Calculated properties

CuBS2 (space group P2_1), +1.5% strain applied along the [001] axis / v2-sregTM (remark: doubtful) / electron effective mass 1.08 m₀
Al4GeSb2Se (space group I-42m) / TPSS / computed band gap 0.86 eV
CmPt2 (space group Fd-3m) / WC / magnetic moment 2.31 μB/atom
CaCo2P2 (space group I4/mmm) / DFT (PBEsol) / average volume per atom 13.6 A^3/atom
C22H32O4 (space group P-1) / r2SCAN+D3(BJ) / formation enthalpy -0.20 eV/atom
Cu2CdSnSeTe3 (space group Cm), -1% strain applied along the [100] axis / DFT (PBEsol) / average volume per atom 28.0 A^3/atom
V2NbCo3 (space group P4/mmm) / r2SCAN meta-GGA (remark: doubtful: it relaxed to a cell whose proportions differ from the given one's by over 8%) / compression modulus 202 GPa
Cd4Be3S6Se (space group R3m) / HSE06 hybrid DFT / computed band gap 2.47 eV